First-principles data

Sc<sub>2</sub>Br<sub>3</sub> (C2/m, #12)
functional: r2SCAN+rVV10
total magnetic moment per atom: 0.0 Bohr magnetons per atom

TaNBr (P2<sub>1</sub>/m, #11)
functional: r2SCAN+rVV10
formation energy from the elements: -1.2 eV atom⁻¹

SrLi<sub>2</sub>Te<sub>2</sub> (I4/mmm, #139)
functional: PBE
volumetric mass density: 4.39 g/cc
signed distance to the hull of all other phases (positive above): 91 meV atom⁻¹
E<sub>coh</sub>: 3.17 eV atom⁻¹

ZnSiAs<sub>2</sub> (zinc silicon arsenide) (Pna2<sub>1</sub>, #33)
functional: HSE06
calculated direct gap E<sub>g</sub>^dir: 1.88 eV
experiment: ZnSiAs2 (I-42d): smallest direct gap 2.13 eV (300 K, A transition, electroreflectance)

GaCoNi<sub>2</sub>Se<sub>4</sub> (P1, #1)
functional: r²SCAN
volumetric mass density: 5.61 g/cc
signed distance to the hull of all other phases (positive above): 60 meV atom⁻¹
E<sub>coh</sub>: 3.76 eV atom⁻¹
density of states at the Fermi level: 0.22 per eV per atom

CoTaSi (Pnma, #62)
functional: PBE
formation energy from the elements: -0.7 eV atom⁻¹

Ni<sub>2</sub>BaF<sub>6</sub> (Fm-3m, #225)
functional: r2SCAN+U
volumetric mass density: 4.77 g/cc
signed distance to the hull of all other phases (positive above): 34 meV atom⁻¹

CdK<sub>4</sub>Br<sub>6</sub> (Im-3m, #229)
functional: r2SCAN+rVV10
total magnetic moment per atom: 0.0 Bohr magnetons per atom

HfMn2Rh3 (P-3m1)
functional: r²SCAN
average volume per atom: 15 Å^3/atom

Fe<sub>2</sub>CsSe<sub>3</sub> (Cmcm, #63)
functional: HSE06
calculated band gap: 2.1 eV

La3W2N7 (Fmm2)
functional: r2SCANh
calculated band gap: 1.5 eV

Ga<sub>3</sub>NbZr<sub>3</sub>Tb (C2/m, #12)
functional: PBE
modulus of elasticity in shear: 45 GPa
elastic modulus: 118 GPa

BeLiN (Pnma, #62)
functional: PBE
modulus of elasticity in shear: 123 GPa
elastic modulus: 288 GPa

WSe<sub>2</sub> (tungsten diselenide) (P-6m2, #187), start: r²SCAN
functional: G₀W₀@r2SCAN
lowest direct r2SCAN+G0W0 bandgap: 2.01 eV
lowest direct bandgap relative to the fundamental bandgap (one-shot GW from r2SCAN): 0.15 eV
experiment: WSe2 (2H, P63/mmc): smallest direct gap 1.78 eV (single crystal, 117 K, A exciton series limit, n = 2 to 5, thickness above 200 nm, exciton absorption series)

Zn<sub>2</sub>GeTe<sub>4</sub> (I-4, #82)
functional: HSEsol
average volume per atom: 29 Å^3/atom

Pd2PtSn (P4/mmm)
functional: r²SCAN
volumetric mass density: 13.58 g/cc
signed distance to the hull of all other phases (positive above): -3 meV atom⁻¹
E<sub>coh</sub>: 4.77 eV atom⁻¹
density of states at the Fermi level: 0.20 per eV per atom

Y2ScSi2 (P4/mbm)
functional: r²SCAN
volumetric mass density: 4.15 g/cc
signed distance to the hull of all other phases (positive above): -4 meV atom⁻¹
E<sub>coh</sub>: 5.15 eV atom⁻¹
density of states at the Fermi level: 0.54 per eV per atom

BaHAt (P4/nmm)
functional: r2SCAN+rVV10
calculated band gap: 3.0 eV

LiUN2 (I41/amd)
functional: PBE
volumetric mass density: 8.56 g/cc
E<sub>coh</sub>: 5.80 eV atom⁻¹
density of states at the Fermi level: 0.63 per eV per atom

PrKTe<sub>4</sub> (P4/nbm, #125)
functional: PBE
volumetric mass density: 5.23 g/cc
signed distance to the hull of all other phases (positive above): 11 meV atom⁻¹

TaLi<sub>2</sub>SbO<sub>6</sub> (P2/c, #13)
functional: r²SCAN
formation energy from the elements: -2.4 eV atom⁻¹

ScPb<sub>2</sub>TlS<sub>4</sub> (Cmmm, #65)
functional: r²SCAN
optical dielectric constant calculated with r2SCAN: 10.26

Bi<sub>2</sub>LuO<sub>4</sub>Br (P4/mmm, #123)
functional: PBE
total magnetic moment per atom: 0.0 Bohr magnetons per atom

NbSeBr (C2/m, #12)
functional: r²SCAN
volumetric mass density: 5.54 g/cc
signed distance to the hull of all other phases (positive above): 25 meV atom⁻¹
E<sub>coh</sub>: 4.50 eV atom⁻¹
density of states at the Fermi level: 0.23 per eV per atom

MnBeSiO<sub>4</sub> (I-4, #82)
functional: PBE
calculated direct gap E<sub>g</sub>^dir: 2.52 eV

K<sub>2</sub>VF<sub>5</sub>·H<sub>2</sub>O (C2/c, #15)
functional: r2SCAN+U
remark: the magnetic order is undecided
maximum magnetic moment on an individual atom: 1.52 Bohr magnetons
magnetization: 0.16 T
energy advantage of parallel spin alignment over the best alternative arrangement: 0.0 meV per magnetic atom

LuCsSe<sub>2</sub> (P6<sub>3</sub>/mmc, #194)
functional: HSEsol
total magnetic moment per atom: 0.0 Bohr magnetons per atom

Hf3AlC2 MAX phase (P63/mmc)
functional: r²SCAN
total magnetic moment per atom: 0.0 Bohr magnetons per atom

Cr<sub>3</sub>CaCs<sub>4</sub>Br<sub>12</sub> (Im-3, #204)
functional: r²SCAN
formation energy from the elements: -1.7 eV atom⁻¹

Mn<sub>3</sub>NaO<sub>6</sub> (P1, #1)
functional: r²SCAN
remark: the magnetic order is undecided
maximum magnetic moment on an individual atom: 3.86 Bohr magnetons
magnetization: 0.52 T
energy advantage of parallel spin alignment over the best alternative arrangement: -32.5 meV per magnetic atom

VCr<sub>2</sub>ScO<sub>6</sub> (R3, #146)
functional: r2SCAN+rVV10
maximum magnetic moment on an individual atom: 2.41 Bohr magnetons
magnetization: 0.00 T
energy advantage of parallel spin alignment over the best alternative arrangement: -25 meV per magnetic atom

AgNiFeF6 (P4/nmm)
functional: r2SCAN+U
calculated band gap: 2.0 eV